Calculated properties

monoclinic ZrO$_{2}$ (P2$_{1}$/c), substitutional yttrium on the zirconium site, charge 0, spin 1/2, about C1 symmetry, nucleus: Zr with 7 O at 2.05 to 2.25 Å, 2.17 Å from the atom with the most spin
functional: PBEsol on HSE06 geometries
remark: a lower, rearranged state exists
quadrupole coupling eQVzz/h of ⁹¹Zr: 13.3 MHz
net spin on the atom (in its Voronoi cell): -0.011 electrons

ordered Hf$_{0.5}$Zr$_{0.5}$O$_{2}$ (Pc), yttrium-tungsten pair (Y$_\text{Hf}$–W$_\text{Hf}$), polar orthorhombic phase, Hf and Zr in alternate (001) planes, charge -1, spin 1, about C1 symmetry, nucleus: Zr with 7 O at 2.04 to 2.31 Å, 3.43 Å from the atom with the most spin
functional: DD-PBE0 on HSE06 geometries
remark: not checked against measurements
quadrupole coupling eQVzz/h of ⁹¹Zr: -19.5 MHz